First-principles data

Formula & System & Method & Remark & Result \\
\hline
a Ga vacancy near the interface of amorphous Al2O3 on amorphous InGaZnO4 & 0.4 Å into the amorphous InGaZnO4 from interface 1 & hybrid DFT (HSE06) & one site in one model; a metastable level; this method missed its lab check & E$_t$ − E$_v$ (-2/-3), a-InGaZnO$_4$ 1.37 eV \\
V_O plus 2 N replacing 2 neighboring O, near the a-SiO$_2$/a-InGaZnO$_4$ heterointerface & 1.3 Å from interface 1 on the amorphous InGaZnO$_4$ side & DFT (r2SCAN) & one site in one model; a metastable level in HSE06; the glass itself may hold the carrier; the same calculation in HSE06 missed its lab check & E$_t$ − E$_v$ (+1/0), a-InGaZnO$_4$ 0.73 eV \\
O vacancy in the vicinity of the a-InGaZnO$_4$/a-HfO$_2$ interface & site with 2 Ga and 1 Hf neighbors in amorphous InGaZnO$_4$, 0.9 Å away from interface 2 & TASK & one site in one model; one charge is only metastable; the glass itself may hold the carrier; a nearby site is lower; a lower state of another sort isn't counted; a lower structure may be missing; the same calculation in HSE06 missed its lab check & E$_t$ − E$_v$ (+2/0), a-InGaZnO$_4$ 2.97 eV \\